DFT results

1. USeTe (Pnma): DFT (r2SCAN) E_form -1.3 eV per atom
2. Ca2RhF8 (C2/m): DFT-LDA (remark: doubtful: it includes the strain energy of another functional's geometry) E_form -3.0 eV per atom
3. ordered Sc0.5In0.5N (Pmma): SCAN+rVV10 (remark: doubtful: it includes the strain energy of another functional's geometry) E_form -1.1 eV per atom
4. AgBrCl (P2_1/m), two-dimensional (2D) nanosheet, 1-layer: r²SCAN+D3(BJ) E_form -0.4 eV per atom
5. RuAlGa (Fdd2): DFT (r2SCAN) E_form -0.6 eV per atom
6. LaBi3 (I4/mmm): DFT (r2SCAN) E_form -0.6 eV per atom
7. La4Ag3Sn (I4/mmm): DFT (PBEsol) E_form -0.4 eV per atom
8. Mn4FePtNi4 (P4mm): PET-OMat-S (machine-learned potential) (remark: doubtful: it relaxed to a cell whose proportions differ from the given one's by over 8%) E_form -0.1 eV per atom